Computed values

Compound	Symmetry	Case	Functional	Remark	Result
monoclinic ordered Mg0.5Cd0.5Te0.25Se0.75	C2	(101) surface plane, Mg-terminated, with Cd2TeSe3 beneath, from the bulk band edges	r²SCAN+rVV10	-	ionization potential 6.14 eV
trigonal Sr2CaBi2	P-3m1	(0001) surface plane, Sr-terminated, with Bi beneath, from the bulk band edges	r²SCAN+rVV10	-	electron affinity 2.39 eV
hexagonal AgCuGa2O4	P-6m2	O self-interstitial	r²SCAN with HSE06 band edges	-	emission width at 300 K (electron capture at charge +1) 0.36 eV
monoclinic TeOF2	P21	(001) surface plane, F-terminated, with Te beneath, from the bulk band edges	r2SCAN meta-GGA	-	electron affinity 3.18 eV
low quartz (SiO2)	-	O–S defect pair (O_{i}–S_{O})	HSE06 hybrid DFT	-	metastable transition level above valence band (0/-1) 5.49 eV; metastable transition level below conduction band (0/-1) 2.29 eV; metastable transition level above valence band (-1/-2) 4.98 eV; metastable transition level below conduction band (-1/-2) 2.80 eV
tetragonal CoNi5	P4/mmm	(103) surface plane, CoNi5-terminated, with CoNi5 beneath	r2SCAN meta-GGA	-	outer atoms move out from slab middle (Ni) -0.02 Å; outer atoms move out from slab middle (Co) -0.07 Å
BaNdGaO4	P212121	O vacancy, site 4a at 0.24 0.45 0.3	HSE06 hybrid DFT	further charges may be stable; 4f levels left out	transition level above valence band (+2/0) 3.31 eV; transition level below conduction band (+2/0) 2.16 eV
Rb3Er(PO4)2	P-3m1	(10-10) surface, ending in Rb (out of RbPO) over O, PO (out of RbPO) and 2 O, from the bulk band edges	r2SCAN meta-GGA	4f levels left out	ionization potential 4.91 eV
scheelite-type BaMoO4	I41/a	Ba vacancy hopping, ion charge: 2, path: the easiest	HSE06 on a learned potential's paths	-	migration barrier 1.55 eV
trigonal CsSb(PO4)2	P-3	(10-11) surface plane, terminated by half a plane of Cs, with O beneath, from the bulk band edges	HSE06 hybrid DFT	-	electron affinity 3.34 eV
hexagonal Pr3WO6(BO3)	P63	(10-10) surface plane, terminated by 2 O, with O beneath, from the bulk band edges	r2SCAN meta-GGA	4f levels left out	electron affinity 3.72 eV
tetragonal Ba2MgGe2O7	P-421m	F substitutional on O, reduced coordinates (0.36, 0.86, 0.73), position 4e	r²SCAN with HSE06 band edges	-	emission width at 300 K (hole capture at charge -1) 0.74 eV
trigonal Ba3ZnNb2O9	P-3m1	interstitial H atom, under the most favorable growth conditions for the defect	r²SCAN with HSE06 band edges	-	formation energy with Fermi level in mid gap 0.42 eV
SI2O6	C2/c	(001) surface, ending in O over 2 O	r²SCAN+rVV10	-	surface energy 0.16 J/m²
orthorhombic SrMgF4	Cmc21	(110) surface plane, F-terminated, with Sr beneath, from the bulk band edges	HSE06 hybrid DFT	-	electron affinity -0.19 eV
MgO	Fm-3m	Sc on Mg's site next to Sc on Mg's site	PBE0	-	transition level above valence band (+2/+1) 5.51 eV; transition level above valence band (+1/0) 6.45 eV
rock-salt CaS	-	O substitutional on S, under the most favorable growth conditions for the defect	r²SCAN with HSE06 band edges	-	formation energy with Fermi level in mid gap 1.14 eV
monoclinic AlVO4	C2/m	Si substitutional on Al, under the most favorable growth conditions for the defect	r²SCAN with HSE06 band edges	further charges may be stable	formation energy with Fermi level at valence band top (charge +1) -1.99 eV; formation energy with Fermi level at valence band top (charge 0) 1.02 eV
HoAl3(BO3)4	R32	(01-12) surface, ending in O over HoBO (out of HoAlB2O2) and O, from the bulk band edges	HSE06 hybrid DFT	4f levels left out	ionization potential 8.46 eV
orthorhombic KCuZrSe3	Cmcm	F substitutional on Se, 8f site at (0, 0.38, 0.55), most favorable growth conditions for the defect	r²SCAN with HSE06 band edges	further charges may be stable	formation energy with Fermi level in mid gap 1.04 eV
hexagonal Sc2AsSe	P63/mmc	neutral As-site vacancy, arsenic-rich environment	r2SCAN meta-GGA	-	defect formation energy 4.29 eV
tetragonal AgCuAl2Te4	I-42m	Si substitutional on Al	r²SCAN+rVV10 with HSE06 band edges	-	unpaired electrons (charge +1) 0.00; unpaired electrons (charge 0) 1; unpaired electrons (charge -1) 0.00
m-HfO2	-	Cu–Y defect pair (Cu_{i}–Y_{Hf})	HSE06 hybrid DFT	-	binding energy (positive if they attract) (Fermi level at mid-gap) 0.34 eV; binding energy (positive if they attract) (Fermi level at the conduction band's bottom) 0.00 eV; binding energy (positive if they attract) (between neutral defects) 4.87 eV
tetragonal SrCuSeF	P4/nmm	Se on the F site, under the most favorable growth conditions for the defect	r²SCAN with HSE06 band edges	-	formation energy with Fermi level in mid gap 2.61 eV
orthorhombic HgP2	Pna21	small hole polaron	r2SCAN meta-GGA	no self-trapped carrier was found	trapping energy 0.00 eV
2-MnP4	-	interstitial H atom	r²SCAN with HSE06 band edges	-	zero phonon line (hole capture at charge 0) 0.90 eV; relaxation energy (hole capture at charge 0) 0.38 eV; mean phonon energy (hole capture at charge 0) 49 meV; lower bound on the Huang Rhys factor (hole capture at charge 0) 7.6; classical barrier to nonradiative capture (hole capture at charge 0) 0.18 eV; emission peak if radiative (hole capture at charge 0) 0.52 eV
Sr2Sc2(B2O5)(BO3)2	P-1	N on O's site, site 1a at 0 0 0	r²SCAN with HSE06 band edges	further charges may be stable	zero phonon line (electron capture at charge 0) 3.85 eV; relaxation energy (electron capture at charge 0) 1.21 eV; mean phonon energy (electron capture at charge 0) 107 meV; lower bound on the Huang Rhys factor (electron capture at charge 0) 11.4; classical barrier to nonradiative capture (electron capture at charge 0) 1.43 eV; emission peak if radiative (electron capture at charge 0) 2.64 eV
tetragonal CaPt2Al2	I4/mmm	(103) surface plane, Al-terminated, with Pt beneath	r2SCAN meta-GGA	-	tensile surface stress averaged over directions 0.9 N/m
hexagonal SrNiO3	P63mc	(11-20) surface plane, O-terminated, with SrNiO beneath, from the bulk band edges	r²SCAN+U	-	electron affinity 4.65 eV
GdTl3	Pm-3m	(111) surface, ending in GdTl3 over GdTl3	r2SCAN meta-GGA	-	outer atoms move out from slab middle (Tl) 0.20 Å; outer atoms move out from slab middle (Gd) -0.14 Å
monoclinic Ag2ZnIn2S5	Cm	F substitutional on S, 2a site (0.71, 0, 0.47), most favorable growth conditions for the defect	r²SCAN with HSE06 band edges	-	formation energy with Fermi level at valence band top (charge +1) 0.34 eV; formation energy with Fermi level at valence band top (charge -1) 2.31 eV
triclinic ordered In0.5Ga1.5O3	P-1	Fe substitutional on Ga, 2i site at (0.42, 0.69, 0.82)	r²SCAN with HSE06 band edges	-	emission width at 300 K (electron capture at charge +1) 0.67 eV